Simulation summary

Q: What does r2SCAN meta-GGA give for C3H9ClSi in P21/m (+3.6% shear strain between [001] and [010]) (remark: doubtful)?
A: The hole mass (harmonic mean over directions) is 2.194 m_e.

Q: What does MS-PBEl give for MoCl3 in Pm-3m (at 1 GPa)?
A: The density of states within about 0.2 eV of the Fermi level is 1.150 states/eV per atom and the mean Fermi velocity is 3.574 10⁵ m/s.

Task: estimate the SevenNet-0 (machine-learned potential) result for UNi4In in F-43m (+1.5% uniaxial strain along [110]).
Answer: energy relative to the unstrained cell 0.757 meV/atom and uniaxial stress, positive in tension 1.127 GPa

Q: What does vdW-DF-cx+SOC give for HfMnGaC in P-6m2 (spins ferromagnetic)?
A: The net magnetic moment is 0.31 μB per atom.

Task: estimate the r2SCAN meta-GGA result for Cd4SnSe5 in I4/mmm.
Answer: volume 23.9 Å³ per atom

Q: What does SevenNet-0 (machine-learned potential) give for Ti2Nb2WRu3 in P4mm?
A: The bulk modulus is 208 GPa.

Q: What does r2SCAN meta-GGA give for AgCu8 in P-31m?
A: The lattice constant a is 4.481 Å, the lattice constant c is 6.296 Å, the density is 9.346 g/cm³, the mean distance to the nearest neighbour is 2.517 Å and the shortest distance from Ag to another atom is 2.587 Å.

Task: estimate the DFT (PBEsol) result for PuTl3 in Pm-3m.
Answer: formation energy -0.19 eV per atom

Q: What does mTASK give for Ba2IrAu in R3m (+2.4% biaxial strain in the (0001) plane, other dimensions held)?
A: The mean Fermi velocity is 2.260 10⁵ m/s.

Q: What does PET-OMat-S (machine-learned potential) give for VW3C2N2 in P3m1?
A: The lowest optical phonon at the zone centre (negative if imaginary) is 87.79 cm⁻¹.

Q: What does DFT (PBEsol) give for ZrPt2In in P42/mmc?
A: The formation energy is -0.71 eV per atom.

Q: What does DFT-LDA give for Mg3CdF8 in Cmmm (+3% biaxial strain in the (100) plane, other dimensions held)?
A: The mean electron effective mass is 0.54 electron masses.

Task: estimate the DFT-LDA result for Fe3Pt2Pd3 in P-4m2.
Answer: computed band gap 0.00 eV

Task: estimate the DFT (PBEsol) result for CrRu8 in I4/mmm.
Answer: volume 13.2 Å³ per atom

Task: estimate the optPBE-vdW result for ZnP2 in R3m.
Answer: lowest optical phonon at the zone centre (negative if imaginary) 74.71 cm⁻¹

Q: What does EAM (force field) give for Fe3Co5Pd2 in P3m1?
A: The elastic constant C44 is 45.62 GPa, the Poisson's ratio (Hill average) is 0.360, the longitudinal speed of sound in a polycrystal is 4.932 km/s, the transverse speed of sound in a polycrystal is 2.303 km/s and the elastic Debye temperature is 336.1 K.

Q: What does PET-OMAD-S (machine-learned potential) give for Pb2Cd2SnS5 in I4mm (-1% biaxial strain in the (110) plane)?
A: The volume is 22.7 Å³ per atom.

Q: What does r2SCAN meta-GGA give for SrCaF4 in P4/mmm?
A: The hole mass (harmonic mean over directions) is 3.443 m_e.

Q: What does DFT (PBEsol) give for Ga5P3As2 in C2 (-1% biaxial strain in the (010) plane)?
A: The hole mass (harmonic mean over directions) is 0.169 m_e, the energy relative to the unstrained cell is 1.893 meV/atom and the mean in-plane stress, positive in tension is -1.349 GPa.

Task: estimate the r2SCAN meta-GGA result for Si2GeSn in P2/m (+1.5% biaxial strain in the (010) plane).
Answer: energy relative to the unstrained cell 4.855 meV/atom and mean in-plane stress, positive in tension 2.255 GPa

Q: What does HISS give for NiRuCu3 in Imm2?
A: The computed band gap is 0.00 eV.

Task: estimate the HSE06 hybrid DFT result for SrCaLa2Ag2Se6 in Pm.
Answer: volume 27.2 Å³ per atom

Task: estimate the PBEsol+DMFT result for Fe3CoMnNi in P4mm.
Answer: largest lasting moment of a d shell in the paramagnet 2.304 μB and largest instantaneous moment of a d shell 2.611 μB

Q: What does r2SCAN meta-GGA give for Ag3In2 in P-3m1?
A: The formation energy is -0.03 eV per atom.